When titanium orthosilicate (TiSiO4) in F-43m ((001) biaxial strain, ε = -0.75%) is calculated with SevenNet-0+D3(BJ) (machine-learned potential), the energy difference ΔE with respect to the unstrained lattice is 0.587 meV per atom and the average in-plane stress (tensile positive) is -0.604 GPa.

When AsK3Li3P in R3m ((0001) biaxial strain, ε = +1.6%) is calculated with PBEsol, the perpendicular strain ε⊥ along the (0001) normal is -0.957 %.

We ran optB88-vdW on SrVSb2 in I4/mmm (remark: not the ground state) and found that its magnetization M is 0.13 μ_B/atom.

We ran PBE on Cd2HfO6Sn in P4/mmm (using the Sr2HfSnO6 cell parameters) (remark: doubtful) and found that its near-Fermi-level density of states (DOS, window half-width ≈ 0.2 eV) is 0.068 states/eV per atom.